Computed values

According to PBEsol, the (0 1 0) surface of Y$_{3}$GeTe$_{2}$ in C2/m, No. 12 (19.0 Å thick) has a work function of 3.52 eV.

According to PBEsol+D3(BJ), As substituting for Te (next to 1 Bi and 5 Sb) in a sheet of BiSb3Se4Te2 (1 in 4) (remark: doubtful) has a work function of 5.56 eV.

According to LDA, the (1 0 0) surface of Ta$_{4}$W in I4/m, No. 87 (3.6 Å thick) has a work function of 3.93 eV.

According to r2SCAN+D3(BJ), $\mathrm{Se_{Sn}}^{0}$ in a sheet of Pd$_{5}$SnSe$_{2}$ (simulation box of 32 atoms) has a work function of 4.92 eV.